DFT results

compound, space group, method, result
TbHS, P-6m2, r2SCAN, "electrons per atom (filled shells, Tb 5d) 2.0; electrons per atom (filled shells, H 1s) 1.1; band centre from the valence band top (filled shells, H 1s) -3.03 eV; electrons per atom (filled shells, S 3p) 4.6; band centre from the valence band top (filled shells, S 3p) -2.54 eV"
K2Al(IO3)6, "R-3, rhombohedral", r2SCAN, "electrons per atom (filled shells, O 2p) 4.9; band centre from the Fermi level (filled shells, O 2p) -2.31 eV"
C5H5ClCuN3O2, "P21/c, monoclinic", r2SCAN+rVV10, "electrons per atom (filled shells, N 2p) 3.0; band centre from the valence band top (filled shells, N 2p) -7.29 eV; electrons per atom (filled shells, H 1s) 0.5; band centre from the valence band top (filled shells, H 1s) -7.96 eV; electrons per atom (filled shells, Cl 3p) 5.6; band centre from the valence band top (filled shells, Cl 3p) -4.22 eV"
ScZn2In, Ama2, r2SCAN, "electrons per atom (filled shells, Sc 3d) 2.2; band centre from the Fermi level (filled shells, Sc 3d) -1.75 eV; electrons per atom (filled shells, Zn 3d) 10; band centre from the Fermi level (filled shells, Zn 3d) -7.62 eV; electrons per atom (filled shells, In 5s) 1.3; band centre from the Fermi level (filled shells, In 5s) -6.32 eV"
InTaO4, C2/m, r2SCAN, "electrons per atom (filled shells, In 5s) 0.5; band centre from the valence band top (filled shells, In 5s) -4.97 eV; electrons per atom (filled shells, In 5p) 0.7; band centre from the valence band top (filled shells, In 5p) -3.23 eV; electrons per atom (filled shells, Ta 5d) 2.3; band centre from the valence band top (filled shells, Ta 5d) -3.32 eV"
KCdSeF, "P63mc, hexagonal", r2SCAN+rVV10, "electrons per atom (filled shells, F 2p) 5.8; band centre from the valence band top (filled shells, F 2p) -3.28 eV"
LaAl12, "I4/mmm, tetragonal", r2SCAN, "electrons per atom (filled shells, La 5d) 2.4; band centre from the Fermi level (filled shells, La 5d) -2.68 eV; electrons per atom (filled shells, La 4f) 0.2; band centre from the Fermi level (filled shells, La 4f) -1.18 eV; electrons per atom (filled shells, Al 3p) 2.0; band centre from the Fermi level (filled shells, Al 3p) -4.19 eV"
C6H4Br5Mo2S4, "R-3, rhombohedral", r2SCAN+rVV10, "electrons per atom (filled shells, Mo 4d) 5.1; band centre from the valence band top (filled shells, Mo 4d) -2.92 eV; electrons per atom (filled shells, C 2p) 3.1; electrons per atom (filled shells, H 1s) 0.6; band centre from the valence band top (filled shells, H 1s) -7.81 eV; electrons per atom (filled shells, S 3p) 3.8"